When AuAsTe₄ (C2/m, no. 12) is calculated with r2SCAN, the lowest zone-center optical phonon frequency (negative if imaginary) is 12.74 1/cm.

We ran r2SCAN on In₂GaAsP₂ (I-4m2, no. 119) and found that its lowest zone-center optical phonon frequency (negative if imaginary) is 57.10 1/cm.

When KAg₃HfSe₄ (P-43m, no. 215) is calculated with GAM, the lowest zone-center optical phonon frequency (negative if imaginary) is 32.29 1/cm, the ε∞ (isotropic average) is 4.638, the zero-frequency electronic refractive index (directional average) is 2.154 and the birefringence Δn (ne − no) is 0.000.

When L10 NiFe (P4/mmm) is calculated with EAM (force field), the lowest zone-center optical phonon frequency (negative if imaginary) is 376.3 1/cm.

We ran PET-MAD-S 1.6 (machine-learned potential) on Mg2AuSn (P4/mmm) and found that its lowest zone-center optical phonon frequency (negative if imaginary) is 51.65 1/cm.

We ran r2SCAN+rVV10 on SnWMoTe6 (Cm) and found that its lowest zone-center optical phonon frequency (negative if imaginary) is 39.25 1/cm.

When Ti5TaIr2 (P-4m2) is calculated with SevenNet-l3i5 (machine-learned potential), the lowest zone-center optical phonon frequency (negative if imaginary) is 78.08 1/cm.

When TiWVC3 (P3m1) is calculated with PBEsol, the lowest zone-center optical phonon frequency (negative if imaginary) is 119.1 1/cm.